{"compound": "HfZrTi2O8", "space_group": "Pmm2", "system": "+2.4% uniaxial strain along [001]", "method": "GGA-PBEsol", "lowest q = 0 optical phonon frequency ν_opt (minus sign if imaginary) [cm^-1]": -128.9}